Computed values

In4P2NSb (No. 160) | MACE-MPA-0 (machine-learned potential) | bulk modulus 61 GPa
211 MAX phase chromium aluminum carbide | WC | N(E) within ~0.2 eV of E_F 0.833 states/eV per atom
FePO4 (Cmcm), +2% biaxial strain in the (001) plane | PBE (remark: doubtful: the average over energy may be far from the value at the Fermi level itself, and can even change the other way) | N(E) within ~0.4 eV of E_F 0.216 states/eV per atom | spin polarization near E_F -11.74 %
GeSiO4 (P-3m1) | rigid-ion Morse (force field) | volume 18.9 Å³/atom
W3CrP8 (tungsten chromium phosphide) (No. 8) | PBE | maximum local spin moment 0.000 Bohr magnetons
zinc tungstate (No. 13), +4.5% shear strain between [100] and [010] | PBEsol (remark: doubtful) | hole conductivity effective mass (directional harmonic mean) 1.091 m_e
tungsten disulfide, 2D sheet, -0.5% uniaxial strain along a shortest lattice vector | MACE-MPA-0 (machine-learned potential) | lowest optical-branch frequency at the BZ center (negative for an imaginary mode) 263.2 cm⁻¹
Mg4SnSe4Te (R3m) | PBEsol | volume 23.0 Å³/atom
ZrPtS4 (zirconium platinum sulfide) (No. 12), +1.6% uniaxial strain along [001], other dimensions held | rVV10 | lowest optical-branch frequency at the BZ center (negative for an imaginary mode) -109.4 cm⁻¹
Fe6SnGe2Si3 (P3m1), +3.6% uniaxial strain along [0001] | PBE | magnetic moment per atom 0.60 μB/atom
ordered Cd0.2Hg0.2Zn0.6S (No. 160), +1.6% biaxial strain in the (0001) plane | Stillinger-Weber (force field) | energy difference ΔE with respect to the unstrained lattice 5.080 meV/atom | mean in-plane normal stress in the tension-positive convention 2.309 GPa
TiMo2WTe8 (titanium molybdenum tungsten telluride) (No. 25), +1.5% biaxial strain in the (010) plane | rev-vdW-DF2 | N(E) within ~0.4 eV of E_F 0.399 states/eV per atom | energy difference ΔE with respect to the unstrained lattice 4.221 meV/atom | mean in-plane normal stress in the tension-positive convention 1.871 GPa